{"formula": "amorphous InGaZnO4", "case": "O atom (bonded to 1 Ga and 3 Zn; 3.72 Å from the defect) at interstitial H (charge -1; as a hydroxyl; nearest metals Zn at 2.6 Å, Ga at 2.7 Å, In at 2.7 Å, Zn at 2.8 Å and Ga at 2.8 Å)", "xc": "DFT (r2SCAN)", "remark": "not checked against measurements; a learned potential made the glass; metals trap two of the electrons, and in HSE06 such forms are almost never as stable as charge +1; without the cell's charged background, about 0.2 eV higher per unit of positive charge; with the core hole its sign may differ", "initial-state chemical shift of the O 1s binding energy from its mean in the defect-free film [eV]": 0.42, "O 1s binding energy shift in the initial-state approximation, relative to the same atom without the defect [eV]": 0.23}
{"formula": "amorphous indium gallium zinc oxide with an atomic ratio of In:Ga:Zn = 10:1:1", "case": "O atom (bonded to 4 In; 1.81 Å from the defect) at an O vacancy holding one H (charge +1; as H on metal; the missing O was bonded to 4 In; nearest metals In at 2.1 Å, In at 2.2 Å, In at 2.3 Å, In at 2.6 Å and In at 3.5 Å)", "xc": "DFT (r2SCAN)", "remark": "not checked against measurements; a learned potential made the glass; without the cell's charged background, about 0.2 eV higher per unit of positive charge; with the core hole its sign may differ", "initial-state chemical shift of the O 1s binding energy from its mean in the defect-free film [eV]": -0.18, "O 1s binding energy shift in the initial-state approximation, relative to the same atom without the defect [eV]": 0.02}
{"formula": "amorphous gallium zinc oxide with an atomic Ga:Zn ratio of 1:2", "case": "O atom (bonded to 4 Zn; 2.93 Å from the defect) at interstitial H (charge -1; as a hydroxyl; nearest metals Zn at 2.4 Å, Ga at 2.4 Å, Zn at 2.4 Å, Zn at 2.7 Å and Zn at 2.7 Å)", "xc": "DFT (r2SCAN)", "remark": "not checked against measurements; a learned potential made the glass; metals trap two of the electrons, and in HSE06 such forms are almost never as stable as charge +1; without the cell's charged background, about 0.2 eV higher per unit of positive charge; with the core hole its sign may differ", "initial-state chemical shift of the O 1s binding energy from its mean in the defect-free film [eV]": -0.26, "O 1s binding energy shift in the initial-state approximation, relative to the same atom without the defect [eV]": -0.19}